DFT results

Formula	Symmetry	Case	Method	Remark	Result
third intermediate in the aqueous cleavage of the Si-N bond of Si(NH2)3-NHSi(NH2)3 (a cluster model of silicon nitride) by acid hydrolysis with H3O⁺	-	3 further explicit waters, etchant at 1 mol/L, associative path; at this point: adduct	B3LYP-D4/C-PCM	-	Si–N_LG distance (LG: leaving group) 1.735 Å; silicon–oxygen distance in the new bond 1.674 Å; ∠(new bond, bond to LG) 118 degrees
amorphous In-Ga-Zn oxide (In:Ga:Zn = 2:1:1)	-	O atom (bonded to 2 Ga and 2 Zn; 3.79 Å from the defect) at an O vacancy (charge +2; the missing O was bonded to 2 In and 2 Zn; nearest metals Zn at 2.2 Å, Zn at 2.4 Å, In at 2.5 Å, In at 2.7 Å and Ga at 2.9 Å)	r2SCAN meta-GGA	such values missed their lab check; a learned potential made the glass; includes a lasting rearrangement of the glass	¹⁷O C_Q 2.74 MHz; electric field gradient asymmetry parameter 0.76
alpha-quartz SiO2	P3221, #154	Os_Si, total magnetic moment 1 μB for q = +1 and 0 μB for q = 0	r2SCAN meta-GGA	the spin is unsure; such barriers missed their lab check, and real ones can be far lower	nonradiative electron capture barrier in the Marcus approximation, charge state +1 before capture 2.09 eV; activation barrier for capture of a hole at charge 0, Marcus model 0.49 eV
a-InGaZnO (In:Ga:Zn = 3:1:2)	-	O atom (bonded to 1 In, 1 Ga and 1 Zn; 3.59 Å from the defect) at interstitial H (charge +1; as a hydroxyl; nearest metals Zn at 2.4 Å, In at 2.7 Å, In at 2.7 Å, In at 2.7 Å and Ga at 3.4 Å)	r2SCAN meta-GGA	such values missed their lab check; a learned potential made the glass	¹⁷O C_Q 5.13 MHz; electric field gradient asymmetry parameter 0.27